DFT results

A neutral vacant tungsten site (Va_W) in a sheet of NbWS2Se2 (36-atom simulation cell, with respect to the elemental phases) was studied in DFT (PBEsol), where its formation enthalpy equals 5.12 eV. A neutral vacant aluminum site (Va_Al) in Al2SbBi (P-4m2) (32-atom simulation cell, with respect to the elemental phases) was studied in PET-MAD-S 1.6 (machine-learned potential), where its formation enthalpy equals 2.25 eV. A neutral Ba vacancy in BaAg2TiS4 (I222) (32-atom cell, from the pure elements) was studied in r2SCAN+D3(BJ) (remark: doubtful: it includes the strain energy of another functional's geometry), where its formation enthalpy equals 6.83 eV. A neutral aluminum-on-arsenic antisite (Al_As) in ordered In0.5Al0.5As0.5P0.5 (Pmm2) (32-atom simulation cell, with respect to the elemental phases) was studied in PET-OMat-S (machine-learned potential), where its formation enthalpy equals 2.67 eV. A neutral vacant zirconium site (Va_Zr) in C15 ZrMo2 (Zr-rich limit, 24-atom supercell) was studied in PET-MAD-S 1.6 (machine-learned potential), where its formation enthalpy equals 4.28 eV. Within DFT-LDA, a neutral vacant antimony site (Va_Sb) (next to 1 Se and 5 Te) in ordered Sb2Se0.5Te2.5 (P-1) (30-atom simulation cell, with respect to the elemental phases) (remark: doubtful: it includes the strain energy of another functional's geometry) is found to have a formation enthalpy of 2.02 eV. Within vdW-DF-cx, a neutral vacant zinc site (Va_Zn) in ordered Mg0.75Zn0.25O (Cmmm) (32-atom simulation cell, with respect to the elemental phases) (remark: doubtful: it includes the strain energy of another functional's geometry) is found to have a formation enthalpy of 5.73 eV. Within SevenNet-0+D3(BJ) (machine-learned potential), a neutral vacant oxygen site (Va_O) (site 2 of 3) in ordered Sn0.75Ge0.25O2 (Cmmm) (24-atom simulation cell, with respect to the elemental phases) is found to have a formation enthalpy of 4.16 eV. A neutral nitrogen interstitial defect (N_i) in LaGa2 (P6/mmm) (Ga-rich limit, 24-atom supercell) was studied in MACE-MPA-0 (machine-learned potential), where its formation enthalpy equals -0.95 eV. Within MACE-MPA-0+D3(BJ) (machine-learned potential), a neutral Cu interstitial in Sc2InGaO6 (R3) (40-atom cell, from the pure elements) is found to have a formation enthalpy of 2.92 eV. A neutral vacant scandium site (Va_Sc) in rock-salt scandium mononitride (Fm-3m) (Sc-rich limit, 54-atom supercell) was studied in DFT (PBEsol) (remark: doubtful: it includes the strain energy of another functional's geometry), where its formation enthalpy equals 9.56 eV. Within vdW-DF-cx, a neutral O interstitial in HfZrSi2O8 (I-4m2) (36-atom cell, from the pure elements) (remark: doubtful: it includes the strain energy of another functional's geometry) is found to have a formation enthalpy of 1.99 eV.